Computed values

HSE06 gives a C dangling bond (backed by three C, a C on a Si site of the top layer) with Sb in place of the C near the interface of SiO2 on the polar faces of 4H-SiC (model 4) (1.1 Å inside 4H-SiC from interface 1, SiO2/4H-SiC on the (0001) Si face) (remark: one site in one model) a total spin magnetic moment (q = 0) of 0.00 μB, a length of the shortest bond formed by the Sb atom, with C, charge state 0 of 2.170 Å and a Q(Sb) from IAO analysis, charge state 0 of 0.87 e.
HSE06 predicts that Ga at the Si site near the SiO2-on-GaN polar-face interfaces (depth 1.3 Å in a-SiO2 from interface 2 with the N face (000-1) of GaN, site with 1 N and 3 O neighbours) (remark: one site in one model) has a total spin magnetic moment (q = 0) of 1 μB, a length of the shortest bond formed by the Ga atom, with O, charge state 0 of 1.842 Å, a Q(Ga) from IAO analysis, charge state 0 of 1.13 e and a largest atomic Hirshfeld spin population, on O, charge state 0 of 0.78 μB.